Simulation summary

Compound  Symmetry  Case  Method  Calculated smallest direct gap [eV]  expt.
beta-GeS2  P21/c  -  rVV10  1.99  -
rock-salt BaSe  Fm-3m  on the r2SCAN+rVV10 structure  CAM-B3LYP  5.85  smallest direct gap = 3.66 eV (NaCl structure, 2 K, at X)